With r2SCAN meta-GGA, we obtain for NbMo4Ni4P4 (I4/m) (remark: +2.06 eV and +1.51 eV on other faces) a r²SCAN adsorption energy of C of 1.55 eV.